DFT results

compound & case & method & remark & quadrupole coupling C_Q of ¹⁷O [MHz] & field-gradient asymmetry η \\
\hline
InGaZnO₄ with an amorphous structure & O atom (bonded to 1 In and 2 Ga; 3.09 Å from the defect) at interstitial H (charge -1; as H on metal; nearest metals Ga at 1.8 Å, In at 2.0 Å, Zn at 2.3 Å, Ga at 2.9 Å and In at 3.2 Å) & DFT (r2SCAN) & such values missed their lab check; a learned potential made the glass; usually not the lowest form at this charge; includes a lasting rearrangement of the glass & 3.84 & 0.40 \\